1. CuRh<sub>2</sub>O<sub>6</sub> in Pnnm, spin-unpolarized: r²SCAN mass density 6.73 g/cm3, cohesion energy 4.26 eV/atom, N(E<sub>F</sub>) 0.795 per eV per atom
2. ordered Cs<sub>0.75</sub>Li<sub>0.25</sub>Pb in P-4m2, spin-unpolarized: PBE mass density 5.28 g/cm3, cohesion energy 2.18 eV/atom, N(E<sub>F</sub>) 0.02 per eV per atom
3. AgAuS in I4<sub>1</sub>/amd: r²SCAN mass density 7.36 g/cm3, energy above the convex hull of competing phases 26 meV atom⁻¹, cohesion energy 3.16 eV/atom; vs expt.: AgAuS (petrovskaite): density 9.44 g/cm³ (X-ray density)
4. CsInS<sub>2</sub> in R-3m: r2SCAN+rVV10 mass density 4.88 g/cm3, energy above the convex hull of competing phases 97 meV atom⁻¹, cohesion energy 3.51 eV/atom
5. ideal β-cristobalite BeF<sub>2</sub>: r2SCAN+rVV10 mass density 1.73 g/cm3, cohesion energy 5.37 eV/atom; vs expt.: cohesive energy 359.4 kcal/mol (β-cristobalite); BeF2 (amorphous): density 1.986 g/cm³ (298 K)
6. Li<sub>4</sub>(PO<sub>4</sub>)Br in P4/nmm: PBE mass density 2.86 g/cm3, energy above the convex hull of competing phases 179 meV atom⁻¹, cohesion energy 4.44 eV/atom
7. TaNF in C2/m: r²SCAN mass density 8.69 g/cm3, energy above the convex hull of competing phases 61 meV atom⁻¹, cohesion energy 6.66 eV/atom
8. LiScO<sub>2</sub> in I4<sub>1</sub>/amd: r2SCAN+rVV10 mass density 3.47 g/cm3, energy above the convex hull of competing phases -72 meV atom⁻¹, cohesion energy 6.18 eV/atom
9. PbVO<sub>2</sub>F<sub>3</sub> in Cc: PBE mass density 3.60 g/cm3, energy above the convex hull of competing phases 44 meV atom⁻¹, cohesion energy 4.97 eV/atom
10. Cs<sub>2</sub>MoF<sub>4</sub> in P4/mmm: r2SCAN+U mass density 4.05 g/cm3, energy above the convex hull of competing phases 137 meV atom⁻¹
11. TaMn<sub>2</sub> in Fd-3m, spin-unpolarized: PBE mass density 12.28 g/cm3, cohesion energy 5.51 eV/atom, N(E<sub>F</sub>) 1.76 per eV per atom
12. NdC4SeI in Pm, monoclinic, non-spin-polarized: r2SCAN+rVV10 mass density 4.46 g/cm3
13. LuVO3 in Pnma: r2SCAN+U mass density 8.31 g/cm3, energy above the convex hull of competing phases -25 meV atom⁻¹
14. Li4SiO4 in I-42m: r²SCAN mass density 2.41 g/cm3, energy above the convex hull of competing phases 48 meV atom⁻¹, cohesion energy 4.99 eV/atom; vs expt.: Li4SiO4 (orthorhombic): density 2.33 g/cm³
15. ordered Mg<sub>0.5</sub>Zn<sub>0.5</sub>Po in P-4m2: r²SCAN mass density 6.16 g/cm3, energy above the convex hull of competing phases 19 meV atom⁻¹, cohesion energy 2.41 eV/atom
16. Cs<sub>4</sub>PbMnSe<sub>4</sub> in I222: PBE mass density 4.45 g/cm3, cohesion energy 2.94 eV/atom
17. Ba<sub>2</sub>Cr(BO<sub>3</sub>)<sub>2</sub> in C2/m: r2SCAN+U mass density 4.86 g/cm3, energy above the convex hull of competing phases 0 meV atom⁻¹
18. BeCO<sub>3</sub> in I-4: r²SCAN mass density 1.98 g/cm3, energy above the convex hull of competing phases 37 meV atom⁻¹, cohesion energy 6.01 eV/atom
19. A15 V<sub>3</sub>Al: PBE mass density 5.38 g/cm3, energy above the convex hull of competing phases 6 meV atom⁻¹, cohesion energy 5.03 eV/atom, N(E<sub>F</sub>) 1.95 per eV per atom
20. RbZnAs in P63/mmc: PBE mass density 4.25 g/cm3, energy above the convex hull of competing phases -80 meV atom⁻¹, cohesion energy 2.07 eV/atom
21. Ba2WO5 in Pnma: r²SCAN mass density 7.28 g/cm3, energy above the convex hull of competing phases -23 meV atom⁻¹, cohesion energy 6.23 eV/atom
22. CaCoO<sub>3</sub> in P2<sub>1</sub>/c: r2SCAN+U mass density 4.57 g/cm3, energy above the convex hull of competing phases 105 meV atom⁻¹
23. B<sub>2</sub>C in P4/mmm: r²SCAN mass density 1.83 g/cm3, energy above the convex hull of competing phases 259 meV atom⁻¹, cohesion energy 6.51 eV/atom
24. ordered Ba<sub>0.5</sub>Ca<sub>0.5</sub>F<sub>2</sub> in P4/mmm: r²SCAN mass density 4.26 g/cm3, energy above the convex hull of competing phases 63 meV atom⁻¹, cohesion energy 5.42 eV/atom
25. LiBeP in Pnma: LAK mass density 2.08 g/cm3; vs expt.: LiBeP (anti-PbFCl type, P4/nmm): density 1.98 g/cm³
26. LaCoO<sub>3</sub> in P-1: r2SCAN+U mass density 7.13 g/cm3; vs expt.: LaCoO3 (R-3c): density 7.28 g/cm³ (298 K, theoretical density from lattice constants)
27. K<sub>2</sub>RuBr<sub>6</sub> in P2<sub>1</sub>/c: r²SCAN mass density 3.91 g/cm3, energy above the convex hull of competing phases -52 meV atom⁻¹, cohesion energy 2.92 eV/atom
28. RbFe2Cl2F5 in I4/mmm: r2SCAN+rVV10 mass density 3.51 g/cm3, energy above the convex hull of competing phases 67 meV atom⁻¹, cohesion energy 4.10 eV/atom
29. BaY(BO3)(CO3) in P21/m: PBE mass density 4.26 g/cm3, energy above the convex hull of competing phases 25 meV atom⁻¹, cohesion energy 6.57 eV/atom
30. Sr2SCl2 in P63mc: r²SCAN mass density 3.05 g/cm3, energy above the convex hull of competing phases 50 meV atom⁻¹, cohesion energy 4.48 eV/atom
31. Rb<sub>2</sub>NaYbF<sub>6</sub> in Fm-3m: r²SCAN mass density 4.73 g/cm3, cohesion energy 4.46 eV/atom
32. Zn<sub>2</sub>Mn<sub>3</sub>O<sub>8</sub> in R-3m: PBE mass density 5.05 g/cm3, energy above the convex hull of competing phases 72 meV atom⁻¹, cohesion energy 4.54 eV/atom; vs expt.: Zn2Mn3O8 (ordered spinel): density 5.06 g/cm³ (X-ray density)